First-principles data

According to DFT-r2SCAN, the V-Mn-Ru compound VMn$_3$Ru$_4$ [Pmmm] has a bare Drude plasma energy of 4.53 eV, a lowest principal unscreened plasma frequency of 4.21 eV, an energy of the lowest-lying plasmon of 9.87 eV, a solar-weighted absorptance of an optically thick sample of 37 %, a VLT (10 nm film) of 11 % and a width of the energy range where the principal components of Re ε differ in sign of 0.00 eV.

At the DFT-r2SCAN level, the Y-Pt-Ga compound Y$_2$Pt$_4$Ga$_3$ [Cmce] shows a bare Drude plasma energy of 3.48 eV, a lowest principal unscreened plasma frequency of 3.42 eV, an energy of the lowest-lying plasmon of 14.20 eV, a localised surface plasmon Q factor (−ε$_1$/ε$_2$) for 633 nm light of 0.08, a solar-weighted absorptance of an optically thick sample of 42 % and a VLT (10 nm film) of 28 %.

According to DFT-r2SCAN, pentacopper silicide [Cm] has a bare Drude plasma energy of 6.45 eV, a lowest principal unscreened plasma frequency of 6.10 eV, an energy of the lowest-lying plasmon of 15.16 eV, a localised surface plasmon Q factor (−ε$_1$/ε$_2$) for 633 nm light of 0.90, a solar-weighted absorptance of an optically thick sample of 29 % and a VLT (10 nm film) of 27 %.

At the DFT-r2SCAN level, Ni5IrZn4 [P4/mmm] shows a bare Drude plasma energy of 5.21 eV, a lowest principal unscreened plasma frequency of 5.11 eV, an energy of the lowest-lying plasmon of 12.76 eV, a localised surface plasmon Q factor (−ε$_1$/ε$_2$) for 633 nm light of 0.47, a solar-weighted absorptance of an optically thick sample of 33 % and a VLT (10 nm film) of 25 %.

According to DFT-r2SCAN, In8Ga3Sn4 [P-4m2] has a bare Drude plasma energy of 5.80 eV, a lowest principal unscreened plasma frequency of 5.65 eV, an energy of the lowest-lying plasmon of 12.00 eV, a localised surface plasmon Q factor (−ε$_1$/ε$_2$) for 633 nm light of 1.9, a solar-weighted absorptance of an optically thick sample of 12 % and a VLT (10 nm film) of 12 %.

At the DFT-r2SCAN level, Tb2Au2In [P4/mbm] shows a bare Drude plasma energy of 3.94 eV, a lowest principal unscreened plasma frequency of 3.04 eV, an energy of the lowest-lying plasmon of 11.48 eV, a localised surface plasmon Q factor (−ε$_1$/ε$_2$) for 633 nm light of 0.59, a solar-weighted absorptance of an optically thick sample of 39 % and a VLT (10 nm film) of 35 %.

At the DFT-r2SCAN level, the Nd-Cu-Al compound NdCuAl$_3$ [I4mm] shows a bare Drude plasma energy of 4.60 eV, a lowest principal unscreened plasma frequency of 4.04 eV, an energy of the lowest-lying plasmon of 14.01 eV, a solar-weighted absorptance of an optically thick sample of 40 %, a VLT (10 nm film) of 17 % and a width of the energy range where the principal components of Re ε differ in sign of 0.00 eV.

At the DFT-r2SCAN level, Cu$_3$SiSeS$_3$ [Cm] shows a bare Drude plasma energy of 2.57 eV, a lowest principal unscreened plasma frequency of 2.42 eV, an energy of the lowest-lying plasmon of 1.42 eV, an energy width of the transparent range above the plasmon of 0.00 eV, a solar-weighted absorptance of an optically thick sample of 72 % and a VLT (10 nm film) of 88 %.

At the DFT-r2SCAN level, the Ca-La-Ir compound Ca$_2$LaIr$_2$ [Immm] shows a bare Drude plasma energy of 3.59 eV, a lowest principal unscreened plasma frequency of 2.68 eV, an energy of the lowest-lying plasmon of 11.71 eV, a solar-weighted absorptance of an optically thick sample of 49 %, a VLT (10 nm film) of 28 % and a width of the energy range where the principal components of Re ε differ in sign of 0.00 eV.

At the DFT-r2SCAN level, the iridium silicide IrSi$_2$ [Cmce] shows a bare Drude plasma energy of 4.32 eV, a lowest principal unscreened plasma frequency of 2.38 eV, an energy of the lowest-lying plasmon of 22.38 eV, a solar-weighted absorptance of an optically thick sample of 48 %, a VLT (10 nm film) of 39 % and a width of the energy range where the principal components of Re ε differ in sign of 0.19 eV.

At the DFT-r2SCAN level, tetragonal Hf2Ru5ZnB2 [P4/mbm] shows a bare Drude plasma energy of 3.60 eV, a lowest principal unscreened plasma frequency of 2.92 eV, an energy of the lowest-lying plasmon of 15.01 eV, a solar-weighted absorptance of an optically thick sample of 46 %, a VLT (10 nm film) of 26 % and a width of the energy range where the principal components of Re ε differ in sign of 0.00 eV.

According to r2SCAN+rVV10, the lanthanum bismuth antimonide LaBiSb [Cmce] has a bare Drude plasma energy of 3.85 eV, a lowest principal unscreened plasma frequency of 0.98 eV, an energy of the lowest-lying plasmon of 13.93 eV, a solar-weighted absorptance of an optically thick sample of 45 %, a VLT (10 nm film) of 35 % and a width of the energy range where the principal components of Re ε differ in sign of 1.09 eV.